Within r2SCAN on HSE06 geometries, a Ge-on-Ti substitution (Ge_Ti) in anatase titanium(IV) oxide (I4_1/amd) (charge +1, spin 1/2, about Cs symmetry, nucleus: Ti with 6 O at 1.87 to 2.30 Å, 2.3 Å from the atom with the most spin) is found to have an e²qQ/h of ⁴⁷Ti of 26.0 MHz and a net unpaired spin inside the atomic Voronoi polyhedron of -0.011 electrons.